When the gas-phase dissociation BBr3(SMe2) → BBr2(SMe2) + Br is calculated with ωB97M-V//ωB97X-D3(BJ) (remark: not checked against measurements), the bond dissociation energy at 0 K is 3.94 eV. We ran binary-encounter-Bethe (BEB) theory on Hartree-Fock orbitals with an ωB97M-V threshold on gaseous SiF3(dmp) (name: (3-dimethylaminopropyl)trifluorosilane) (remark: not checked against measurements) and found that its electron-impact ionization rate constant (Maxwellian EEDF, Te = 2 eV) is 1.8e-16 m³/s, its electron-impact ionization rate constant (Maxwellian EEDF, Te = 3 eV) is 1.8e-15 m³/s, its electron-impact ionization rate constant (Maxwellian EEDF, Te = 5 eV) is 1.5e-14 m³/s and its electron-impact ionization rate constant (Maxwellian EEDF, Te = 10 eV) is 9.9e-14 m³/s. When the gas-phase dissociation TiCpH2⁻ → TiH2 + Cp⁻ is calculated with ωB97M-V//ωB97X-D3(BJ) (remark: not checked against measurements; unsure, as CCSD(T) disagrees), the ΔE_diss(0 K) is 3.24 eV. We ran optB88-vdW//rev-vdW-DF2 on the Langmuir–Hinshelwood step MoOCl₄* + H* → MoOCl₃* + HCl* on the Si-terminated (101̄1) plane of hexagonal-phase MoSi₂ (remark: this method puts whole depositions too far uphill) and found that its reaction energy for separately adsorbed reactants and products is 0.64 eV. We ran RPBE on rescaled PBEsol geometries on a free-standing [110] nanowire (d = 0.93 nm) of cubic cobalt aluminide in Pm3̄m (24-atom Al₁₂Co₁₂ repeat unit, axial transport at 300 K) (remark: not checked against measurements) and found that its ballistic-limit conductance (chemical potential shift Δμ = -0.2 eV) is 5.91 G₀, its ballistic-limit conductance (chemical potential shift Δμ = -0.1 eV) is 5.39 G₀, its ballistic-limit conductance (chemical potential shift Δμ = +0.1 eV) is 5.60 G₀ and its ballistic-limit conductance (chemical potential shift Δμ = +0.2 eV) is 5.51 G₀. We ran B2GP-PLYP-D3(BJ)//ωB97X-D3(BJ) on the gas-phase dissociative electron attachment e⁻ + SeO2F → SeO2⁻ + F (remark: not checked against measurements) and found that its thermochemical threshold at 0 K is -0.22 eV. We ran B2GP-PLYP-D3(BJ)//ωB97X-D3(BJ) on the gas-phase dissociative electron attachment e⁻ + ZrMeCl2 → ZrCl2⁻ + CH3 (remark: not checked against measurements) and found that its thermochemical threshold at 0 K is 1.65 eV. We ran harmonic transition-state theory on rev-vdW-DF2 on the reaction of adsorbed Ti(CH₃CH(CH₂)CH₃)Br₃ with adsorbed H to give adsorbed TiBr₃ and CH₃CH(CH₃)CH₃ on Al-terminated Al₃Ti(110) (remark: this method missed its lab check on barriers; the program warned about an electronic state) and found that its log10 of the reverse reaction rate per site in s⁻¹ at unit coverages and 300 °C is 1.5. When Pt/Pt(111), single adatom at an A-type step is calculated with transition-state theory on r²SCAN+rVV10 with PBEsol's prefactor (remark: this method missed its lab check on barriers; the slab's magnetism may be an artefact), the rate constant k(25 °C) per path for descent of the step by hopping is 7700 s⁻¹, the rate constant k(100 °C) per path for descent of the step by hopping is 370000 s⁻¹, the rate constant k(250 °C) per path for descent of the step by hopping is 3e+07 s⁻¹ and the rate constant k(400 °C) per path for descent of the step by hopping is 3.5e+08 s⁻¹. We ran r²SCAN on HSE06 geometries on interstitial H next to interstitial N in wurtzite GaN in P63mc (charge +1, spin 1/2, about C1 symmetry, nucleus: Ga with 4 N at 1.91 to 1.92 Å, 1.91 Å from the atom with the most spin) (remark: the isotropic part lacks core polarization; in a test radical the isotropic part was over 25% off the all-electron value) and found that its isotropic hyperfine parameter a(⁶⁹Ga) is -69.1 MHz and its ⁶⁹Ga anisotropic hyperfine parameter b (A∥ = a + 2b) is -2.21 MHz. We ran scalar-relativistic r²SCAN on a single gas-phase pair of neutral P and Tc atoms (lowest-lying state found, unrestricted orbitals) and found that its number of unpaired electrons (nα − nβ) at r = 1.8 Å is 2 and its number of unpaired electrons (nα − nβ) at r = 2 Å is 4. When the lutetium vacancy on the Lu/Si-terminated (001) face of LuSi in the CrB structure (unreconstructed surface) is calculated with RPBE (remark: not checked against measurements; this ideal face wouldn't be stable in equilibrium), the E_f,eff (300 °C, stoichiometric bulk reference) is 0.85 eV. We ran r²SCAN+rVV10 on the band of the Si-H stretch of SiH bonded to three Si (one mode per cell) at the reacting site after the step SiH3Cl(g) → SiH2Cl* + H* (at the two atoms of one dimer (bare Si and bare Si)) on clean 2×1-reconstructed Si(001) surface (2.4 nm² surface cell) (remark: not checked against measurements; this method's intensities are noisy on Si and Ge, and weak ones by twofold or more; the product may have lower forms) and found that its per-cell infrared absorption intensity for light polarized normal to the surface is 6.7 km/mol. When antisite Si on the C sublattice in 4H-silicon carbide (lowest-energy configuration for each charge state) is calculated with HSE (remark: not checked against measurements), the variation in defect formation energy with Fermi level at the top of the valence band, charge state +1, isotropic volume change of -1.5% is 319 meV, the variation in defect formation energy with Fermi level at the top of the valence band, charge state +1, isotropic volume change of +1.5% is -312 meV, the formation enthalpy change of the defect in charge state +1 with -2% equibiaxial strain in the (001) plane, Fermi energy at the valence-band edge is 754 meV, the change in defect formation energy at -1% strain under uniaxial stress along [100] for charge state +1, most favorable orientation, Fermi level at the VBM is 138 meV and the change in defect formation energy at +1% strain under uniaxial stress along [100] for charge state +1, most favorable orientation, Fermi level at the VBM is -146 meV. We ran GGA-PBEsol on a single cobalt adatom on Mo(110) whose surface layer is a quarter In (remark: not checked against measurements; the added element's arrangement is assumed) and found that its activation energy for adatom hopping along the easiest direction is 1.209 eV. When a regular Si-N bond near the interface of nitrided SiO2 on 4H-SiC(11-20) (0.8 Å into the 4H-SiC from interface 1, total charge 0, reaction: among the atoms of Si-N + H2O, a step that breaks Si-O and O-H and forms Si-O, Si-O and N-H) is calculated with r²SCAN+rVV10 + transition-state theory with a kT/h prefactor (remark: one path at one site in one model; a more direct path may be much lower; not checked against measurements), the common logarithm of the forward rate coefficient in s⁻¹, with zero-point correction, at 125 °C is -9.0, the common logarithm of the forward rate coefficient in s⁻¹, with zero-point correction, at 400 °C is 0.2, the log10(k_rev/s⁻¹) with zero-point energy correction at 125 °C is -1.7 and the log10(k_rev/s⁻¹) with zero-point energy correction at 400 °C is 4.5. We ran HSE06 on r²SCAN+rVV10 geometries on a vacancy of Ba paired with a vacancy of O at the 180° domain wall on (100) in tetragonal BaTiO3 (with a and b clamped to SrTiO3, charge 0, defect at (0, 0, 0) and (-0.5, -0.5, 0) of the non-polar parent's cell, one defect per 65 Å² of wall, wall moving held flat) (remark: not checked against measurements; the defect partly reverses its neighbours; may not be converged with the cell's length) and found that its activation energy for the domain wall to step through the defect (easier direction) is 0.223 eV, its energy barrier for the domain wall to step through the defect in the harder direction is 0.237 eV, its Ea for domain-wall motion past the defect (overall, easy direction) is 0.472 eV and its highest overall energy barrier for domain-wall motion past the defect in the harder direction is 0.506 eV. When the gas-phase reaction Cr(CO)3 → Cr(CO)2 + CO is calculated with r²SCAN-D4//PBE0-D3(BJ) (remark: this method missed its lab check; a ground state's spin is unsure), the bond dissociation enthalpy at 298 K is 137.6 kJ/mol. When a single gas-phase pair of neutral Ti and I atoms (lowest-energy state found, with respect to the isolated atoms) is calculated with scalar-relativistic MP2 (remark: not checked against measurements), the two-body interaction energy at 0.4 Å separation is 3597.1 eV, the two-body interaction energy at 0.45 Å separation is 2618.8 eV, the two-body interaction energy at 0.5 Å separation is 1942.8 eV, the two-body interaction energy at 0.6 Å separation is 1077.4 eV, the two-body interaction energy at 0.7 Å separation is 636.1 eV and the two-body interaction energy at 0.8 Å separation is 402.7 eV. We ran transition-state theory on ωB97M-V//r²SCAN+rVV10 on tricarbonyl(trimethylenemethane)ruthenium adsorbed on a full inhibitor layer of benzotriazole (bound by benzotriazole + OH* → C6H4N3* + H2O; 2.1 per nm²), less one molecule per cell, on non-crystalline SiO₂ with 4.1 surface OH groups per square nanometer (1.45 nm² supercell, gas pressure 10 Pa) (remark: not checked against measurements; one patch of a glass that a learned potential made; the reference layer relaxed to a lower form; the slab has a lower form; with estimated vibrations) and found that its base-10 logarithm of the equilibrium fractional coverage of the intact adsorbate at 250 °C, without reactions is -6.8. When gaseous Co(CO)2(NO)(CNMe) (name: dicarbonyl(methyl isocyanide)(nitrosyl)cobalt) is calculated with ωB97M-V//ωB97X-D3(BJ) (remark: spin-contaminated), the energy of the optimised cation relative to the vertically ionised molecule is -0.56 eV. We ran rev-vdW-DF2 on the reaction PH3* → PH2* + H* on Ni/Si-terminated NiSi(010) (axes b < a < c) and found that its transition-state P–H bond length for the bond being broken is 1.49 Å, its ν_imag of the transition state (magnitude, slab frozen) is 92 cm⁻¹, its transition-state net Bader charge of the adsorbate is -0.10 e and its zero-point energy correction to the forward activation energy is -0.05 eV. When a 5-layer stack of WS2 in AbA BcB CbC BcB CaC stacking (stacking written from the bottom layer up, anion sites capitalized) is calculated with rev-vdW-DF2 (remark: not checked against measurements), the ΔV (electrostatic potential averaged over atomic sites, layer 2 − layer 1, counted from the bottom) is -52.4 mV, the ΔV (electrostatic potential averaged over atomic sites, layer 3 − layer 2, counted from the bottom) is -0.7 mV, the ΔV (electrostatic potential averaged over atomic sites, layer 4 − layer 3, counted from the bottom) is 0.1 mV and the ΔV (electrostatic potential averaged over atomic sites, layer 5 − layer 4, counted from the bottom) is -68.3 mV. When a single Mn adatom on θ-TaN(0001), with a full layer of NH in the places of the next N is calculated with transition-state theory on rev-vdW-DF2 (remark: the same calculation in r2SCAN+rVV10 missed its lab check on barriers; an idealized termination), the single-path hopping rate in the most favourable direction at 25 °C is 0.033 s⁻¹, the single-path hopping rate in the most favourable direction at 100 °C is 25 s⁻¹, the single-path hopping rate in the most favourable direction at 250 °C is 49000 s⁻¹ and the single-path hopping rate in the most favourable direction at 400 °C is 3.3e+06 s⁻¹. We ran r²SCAN-D4//ωB97X-D3(BJ) on gaseous SiF2(SMe) (name: difluoro(methanethiolato)silicon) (remark: not checked against measurements) and found that its ionisation energy (vertical) is 8.80 eV, its ionization energy (adiabatic) is 7.63 eV, its vertical EA is 1.17 eV, its EA_ad is 1.99 eV and its negative-ion vertical detachment energy is 2.69 eV. We ran RPBE//rev-vdW-DF2 on the reaction Co(Me-amd)2* → Co(Me-amd)* + Me-amd* on Si-terminated CoSi2(111) (Me-amd: N,N'-dimethylacetamidinate) (remark: no saddle, as the path falls straight to the products) and found that its barrier along the proposed path, relative to the adsorbed reactant is 0.08 eV and its maximum energy along the proposed reaction path, relative to the gas-phase reactant is -1.70 eV. When a single gas-phase pair of neutral Mg and I atoms (lowest-energy state found, with respect to the isolated atoms) is calculated with scalar-relativistic CCSD(T) (remark: not checked against measurements), the two-body interaction energy at 0.2 Å separation is 11150.5 eV, the two-body interaction energy at 0.25 Å separation is 6882.9 eV, the two-body interaction energy at 0.3 Å separation is 4586.9 eV, the two-body interaction energy at 0.35 Å separation is 3197.9 eV, the two-body interaction energy at 0.4 Å separation is 2264.7 eV and the two-body interaction energy at 0.45 Å separation is 1639.0 eV. When the gas-phase dissociative ionization e⁻ + GaMe(iPr) → GaMe + iPr⁺ + 2 e⁻ is calculated with ωB97M-V//ωB97X-D3(BJ) (remark: not checked against measurements), the thermochemical threshold at 0 K is 8.20 eV. We ran RPBE//rev-vdW-DF2 on CH adlayer on Si-terminated RhSi(011), MnP structure type, axes chosen so that b < a < c (supercell area of 1.58 nm²) (remark: not checked against measurements) and found that its adsorbate formation energy averaged over the layer, 0.6 nm⁻², with chemical potentials set by CH₄(g) and H₂(g) is 2.29 eV. We ran r²SCAN on the bcc W(110) / Rh2Si-terminated MnP-type RhSi(101) junction (bottom-up sequence, lattice matching 11:3 (surface cells), largest strain 2.2%, in-plane rotation of close-packed rows 4° per successive crystal) (remark: an idealized interface) and found that its net sheet charge density of the lower W (Bader partitioning) is 2.9 e/nm² and its areal net Bader charge of the upper RhSi is -2.9 e/nm². When the aqueous cleavage of the Si-N bond of Si(NH2)3-NHCH3 (a cluster model of SiCN) by water (helped by H3PO4) (3 further explicit waters, etchant at 1 mol/L, associative path) is calculated with ωB97M-V/SMD//B3LYP-D4 (remark: this method missed its lab check; the change with temperature is unreliable; probably overstates the barrier, as another protonated group would leave first; another path, with a much lower barrier, may be taken instead; ωB97M-V's Si-N barriers are far below those from measured etch rates), the Gibbs free energy barrier at 80 °C (largest rise from the reactants or any preceding minimum) is 43.4 kJ/mol, the common logarithm of the transition-state theory (TST) rate per bond per second in 1 molar etchant at 80 °C is 6.4, the Gibbs free energy barrier at 160 °C (largest rise from the reactants or any preceding minimum) is 42.9 kJ/mol and the common logarithm of the transition-state theory (TST) rate per bond per second in 1 molar etchant at 160 °C is 7.8. We ran ωB97X-D3(BJ) on gaseous Rh(O2CH)3⁻ (doublet, anion of: tris(formato)rhodium) and found that its shortest center-to-ligand Rh-O distance is 2.033 Å, its longest Rh–O distance from the central atom to a ligand is 2.734 Å, its minimum bond angle θ(O–Rh–O) is 54 ° and its largest ∠O–Rh–O is 167 °.